Simulation summary

| compound | system | functional | remark | result |
|---|---|---|---|---|
| hydrogen interstitial defect in amorphous In-Ga-Sn oxide of metal composition In:Ga:Sn = 4:1:1 | E$_F$ at the CBM, referenced to ½H$_2$ | r2SCAN meta-GGA | a learned potential made the glass; the activation energy is too high, to judge by measurements on In-Ga-Zn oxides | sample-to-sample σ of the lowest-site formation energy plus long-range migration barrier, q = +1 0.05 eV |
| hydrogen interstitial defect in amorphous In-Hf-Zn oxide of metal composition In:Hf:Zn = 3:1:2 | E$_F$ at the CBM, referenced to ½H$_2$ | DD-PBE0 | a learned potential made the glass; the activation energy is too high, to judge by measurements on In-Ga-Zn oxides | sample-to-sample σ of the lowest-site formation energy plus long-range migration barrier, q = +1 0.08 eV |
| hydrogen interstitial defect in amorphous In-Ga-Zn oxide of metal composition In:Ga:Zn = 4:1:1 | E$_F$ at the CBM, referenced to ½H$_2$ | r2SCAN meta-GGA | a learned potential made the glass; the activation energy is too high, to judge by measurements | sample-to-sample σ of the lowest-site formation energy plus long-range migration barrier, q = +1 0.09 eV |
| an O vacancy in amorphous In-Ga oxide (In:Ga = 2:1) | Fermi level at the conduction band minimum, against ½O2 | HISS | a learned potential made the glass; not checked against measurements | sample-to-sample σ of the lowest-site formation energy plus long-range migration barrier, q = +2 0.31 eV |
| hydrogen interstitial defect in amorphous In-Ga-Mg oxide of metal composition In:Ga:Mg = 1:1:1 | E$_F$ at the CBM, referenced to ½H$_2$ | HSE06 (relaxed in HSE06) | a learned potential made the glass; the activation energy is too high, to judge by measurements on In-Ga-Zn oxides | sample-to-sample σ of the lowest-site formation energy plus long-range migration barrier, q = +1 0.10 eV |